DFT results

rVV10 gives hexagonal ReTaS4 (No. 187) (at 1 GPa) a DOS near EF (about ±0.2 eV) of 0.742 states/eV per atom.
r²SCAN+D4 gives hexagonal Al4Ag (No. 187) (-2% biaxial strain in the (11-20) plane) a DOS near EF (about ±0.2 eV) of 0.354 states/eV per atom.
DFT-PBEsol predicts that hexagonal AuMg3 (No. 194) (-1.6% biaxial strain in the (0001) plane) has a DOS near EF (about ±0.2 eV) of 0.289 states/eV per atom, an energy relative to the unstrained structure of 5.243 meV per atom and a direction-averaged in-plane stress σip (positive for tension) of -2.669 GPa.
DFT-PBEsol gives NiAuIn (P3m1) a DOS near EF (about ±0.2 eV) of 0.510 states/eV per atom.
DFT-PBE predicts that orthorhombic AlCu2Sb (No. 31) (+3% uniaxial strain along [001], other dimensions held) has a DOS near EF (about ±0.2 eV) of 0.338 states/eV per atom, an energy relative to the unstrained structure of 6.929 meV per atom and a uniaxial stress (tension positive) of 4.271 GPa.
rSCAN predicts that cubic Pt (No. 225) has a DOS near EF (about ±0.2 eV) of 1.780 states/eV per atom and an average electron speed at the Fermi level of 4.221 10⁵ m/s.
DFT (LDA) predicts that orthorhombic ZrHf4N5 (No. 71) has a DOS near EF (about ±0.2 eV) of 0.280 states/eV per atom.
rev-vdW-DF2 predicts that monoclinic PtTaAs2Br2 (No. 6) (-0.5% uniaxial strain along [010]) has a DOS near EF (about ±0.2 eV) of 0.366 states/eV per atom.